harmonic transition-state theory on rev-vdW-DF2 predicts that the reaction HCOOH* → HCOO* + H* on Ru(10-15) precovered with 1.2 chd per nm² (1.69 nm² cell, chd: 1,3-cyclohexadiene) (remark: this method missed its lab check on clean surfaces' barriers; any barrier to entering the layer is left out) has a log10 γ (reaction probability per gas-phase collision with the surface, no blocking by the layer, 300 °C) of 0.0. harmonic transition-state theory on rev-vdW-DF2 predicts that the reaction Ir(CH2CHCH2)3* → Ir(CH2CHCH2)2* + CH2CHCH2* on Ir(111) precovered with 3.7 NH per nm² (1.61 nm² cell) (remark: this method missed its lab check on clean surfaces' barriers; counts from the reactant's rearranged layer; the top may be too high, as its layer is in a higher form than the reactant's; the search may have missed a lower arrangement of the layer; any barrier to entering the layer is left out; DFT didn't follow the whole path; the saddle is mainly another motion than the bond's breaking; may be too fast, as any rise to the separated fragments isn't counted) has a log10 γ (reaction probability per gas-phase collision with the surface, no blocking by the layer, 300 °C) of -5.3. harmonic transition-state theory on r2SCAN+rVV10//rev-vdW-DF2 predicts that the decomposition of surface-bound CH3CH(CH3)OH to surface-bound CH3CH(CH3)O and H on Rh(111) with 9.9 coadsorbed F atoms per nm² (slab cell with a surface area of 1.01 nm²) (remark: the same calculation in rev-vdW-DF2 missed its lab check on clean surfaces' barriers; any barrier to entering the layer is left out; the slab's lower magnetic state isn't used; may be too fast, as any rise to the separated fragments isn't counted) has a log10 γ (reaction probability per gas-phase collision with the surface, no blocking by the layer, 300 °C) of -3.1. harmonic transition-state theory on rev-vdW-DF2 predicts that the decomposition of surface-bound BH3 to surface-bound BH2 and H on Mo(321) with 6.3 coadsorbed I atoms per nm² (slab cell with a surface area of 1.11 nm²) (remark: this method missed its lab check on clean surfaces' barriers; any barrier to entering the layer is left out) has a log10 γ (reaction probability per gas-phase collision with the surface, no blocking by the layer, 300 °C) of 0.0.